Computed values

At the hybrid DFT (HSE06) level, orthorhombic CuLi$_2$S$_4$V (P222) shows a calculated smallest direct band-gap energy E$_g$,dir of 2.13 eV. At the DFT (PBEsol) level, the (321) cubic BiHg$_4$Ra$_8$Sn$_3$ surface (Pm$\bar{3}$m) shows a surface formation energy of 0.5 J/m2. At the r²SCAN's bands fitted to HSE06's (with spin-orbit coupling) level, rhombohedral SSc$_2$Te (R3m) shows a bandgap of the input band structure (HSE06 with spin-orbit coupling, negative if the bands overlap) of -0.24 eV. At the DFT (r2SCAN) level, L12 FePd$_3$ shows a net magnetic moment μ of 1.1 μB per atom. In the lab, it shows a saturation moment per atom of 0.975 μB (Cu3Au type (L1_2)).